DFT results

Calculations on Ba2Ga4Se3STe4 (space group Pm) with PBEsol+D3(BJ) (remark: doubtful: it includes the strain energy of another functional's geometry) yield a ΔE_mix vs. Cccm BaGa2Se2Te2 and Cccm BaGa2S2Te2 of -0.438 meV per atom.